Computed values

## trigonal AlSiP (space group P3m1), ε = -4.5% along [0001], all other strain components zero
WC results
E_strain: 23.51 meV atom⁻¹
axial stress under uniaxial loading (tensile positive): -8.201 GPa